Calculated properties

aqueous half-reaction [Ce(SO₄)(H₂O)₇]²⁺ + e⁻ ⇌ [Ce(SO₄)(H₂O)₇]⁺, ligand, in any protonation state: sulfate / ωB97M-V/C-PCM//B3LYP-D4 with no outer waters and a literature proton hydration energy (remark: the same calculation in ωB97M-V/SMD missed its lab check) / standard reduction potential vs SHE 2.48 V